At the vdW-DF-cx level, orthorhombic Ca3AsSb (Pmm2) (-1% equibiaxial strain in (001)) (remark: doubtful) shows a mean electron mass of 0.90 m_e. According to PET-OMat-S (machine-learned potential), orthorhombic MoNb3N4 (Pmm2) ([010] axis strained uniaxially by +4.5%) has an energy relative to the unstrained cell of 36.12 meV/atom and a uniaxial stress, positive in tension of 23.67 GPa. According to r²SCAN+D3(BJ), rhombohedral AlGa4InP6 (R3) (+1% equibiaxial strain in (0001)) has an energy relative to the unstrained cell of 2.479 meV/atom and a mean in-plane stress, positive in tension of 1.907 GPa. According to PBEsol, a 2D sheet of VHfS4 (under an in-plane biaxial strain of +4%) has a net moment of 0.17 μB/atom.